DFT results

Q: What does r2SCAN+rVV10 give for Pm-3m TmAu(100) on P63mc ZnO(10-10) (remark: this method failed a lab check: work of separation)?
A: The work of separation W_sep is 2.92 J/m².

Q: What does r2SCAN+rVV10 give for hexagonal Li3N(10-10)/cubic RbH(100)?
A: The work of separation W_sep is 0.409 J/m², the shortest nearest-neighbour distance across the interface is 1.77 Å and the interfacial dipole shift is 1.17 eV.

Q: What does r2SCAN with HSE06 band edges give for WC on top of CdSe(000-1) (remark: this method failed a lab check: a barrier's change between two contacts on one III–V crystal; this method failed a lab check: a barrier's change between two nitrides or other such compounds on Si or Ge)?
A: The n-type barrier height is 0.485 eV and the p-type barrier height is 0.930 eV.

Task: estimate the r2SCAN+rVV10 with HSE06 band edges result for P63mc MgTe(10-10) on P21/m PbTi3O7(101).
Answer: valence band offset ΔEv (positive if lower in the substrate) 1.35 eV and conduction band offset ΔEc (positive if lower in the substrate) 1.18 eV

Task: estimate the DFT-r2SCAN result for rhombohedral Bi2Mg4O9 in R-3c.
Answer: mean atomic volume 12.4 Å³/atom

Q: What does r2SCAN+rVV10 with HSE06 band edges give for 1L-MoSe2/1L-MoSi2N4?
A: The conduction band offset ΔEc (positive if lower in the bottom layer) is -0.206 eV.

Q: What does dielectric-dependent PBE0 give for an amorphous Si0.5Y0.5O1.5N0.17/4H-SiC gate stack (remark: a learned potential made the glass)?
A: The calculated Eg (insulator) is 6.51 eV.

Q: What does DFT-r2SCAN give for fluorite-type NiSi2?
A: The mass per unit volume is 4.89 g/cm^3, the E_compound − E_competing phases is -30 meV/atom, the atomization energy per atom is 5.01 eV per atom and the density of states at the Fermi level is 0.27 per eV per atom.
When NiSi2 (Fm-3m) is measured, the density is 4.83 g/cm³.

Q: What does r2SCAN+rVV10 give for Fm-3m LiBr(100) on F-43m ZnSe(110)?
A: The work of separation W_sep is 0.329 J/m², the shortest nearest-neighbour distance across the interface is 2.64 Å and the interfacial dipole shift is -0.437 eV.

Task: estimate the r2SCAN+rVV10 with HSE06 band edges result for monoclinic InTaO4(110) grown on cubic Gd2O3(110) (remark: 4f levels left out).
Answer: valence band offset ΔEv (positive if lower in the substrate) -0.445 eV and conduction band offset ΔEc (positive if lower in the substrate) -0.478 eV

Task: estimate the r2SCAN+rVV10 result for rutile-structured TiO2(101) with a Zn(0001) overlayer.
Answer: interfacial spacing d 2.37 Å

Q: What does r2SCAN+rVV10 with HSE06 band edges give for cubic KI(100) grown on monoclinic LaVO4(001)?
A: The valence band offset ΔEv (positive if lower in the substrate) is 1.62 eV and the conduction band offset ΔEc (positive if lower in the substrate) is 1.21 eV.

Task: estimate the DFT-r2SCAN result for hexagonal Ti2Ge in P-62m.
Answer: interfacial work of adhesion to the α-alumina (0001) surface, computed with r2SCAN 1.26 J/m²

Task: estimate the DFT-PBEsol result for tetragonal Mg2Pd5P2 in P4/mmm.
Answer: magnetic moment per atom 0.00 Bohr magnetons per atom

Q: What does r2SCAN+rVV10 give for Ga(010) on ZrO2(101) (tetragonal zirconia structure) (remark: this method failed a lab check: a work of adhesion's change between two substrates)?
A: The work of separation W_sep is 0.760 J/m², the work of adhesion (capped at twice the metal surface energy) is 0.763 J/m² and the θc is 115 °.

Q: What does r2SCAN+rVV10 give for hexagonal LiO(0001)/tetragonal CaMoO4(101)?
A: The work of separation W_sep is 1.20 J/m², the shortest nearest-neighbour distance across the interface is 1.93 Å and the interfacial dipole shift is -1.14 eV.

Q: What does r2SCAN+rVV10 with HSE06 band edges give for orthorhombic Ba2ZnBi2(010) grown on tetragonal SrO2(001)?
A: The valence band offset ΔEv (positive if lower in the substrate) is 2.58 eV and the conduction band offset ΔEc (positive if lower in the substrate) is -2.09 eV.

Q: What does r2SCAN+rVV10 give for rhombohedral Pt3Te4(0001)/trigonal MgBr2(0001) (remark: this method failed a lab check: work of separation)?
A: The work of separation W_sep is 0.217 J/m².

Task: estimate the DFT-r2SCAN result for cubic K3W4O12 in Im-3m.
Answer: mean atomic volume 12.4 Å³/atom

Q: What does r2SCAN+rVV10 give for Immm V3B4(001) on Fm-3m CdF2(110) (remark: this method failed a lab check: work of separation)?
A: The work of separation W_sep is 2.55 J/m².

Q: What does DFT-r2SCAN give for an amorphous SiO2–HfO2 dielectric stack incorporating a layer of B–Mg–O with cation fractions of 50% B and 50% Mg (remark: a learned potential made the glass)?
A: The added stack thickness Δt is 1.83 Å and the formation energy E_f per cation (crystalline oxide reference) is 0.090 eV.

Q: What does r2SCAN+rVV10 give for tetragonal TeO3 in P42/mnm?
A: The magnetic moment per atom is 0.00 Bohr magnetons per atom.

Task: estimate the DFT-r2SCAN result for trigonal TaVC in P3m1 (remark: the crystal is unstable).
Answer: energy liberated by reaction with solid Al 0.99 eV per Al atom

Q: What does r2SCAN+rVV10 give for rhombohedral Cu2Mg3S4 in R-3m (partner: Ag(001))?
A: The adhesion energy per unit area on Ag(001) calculated with r2SCAN+rVV10 is 0.79 J/m², the r2SCAN+rVV10 wetting ratio with Ag(001) is 0.31 and the r2SCAN+rVV10 interfacial energy with Ag(001) is 1.07 J/m².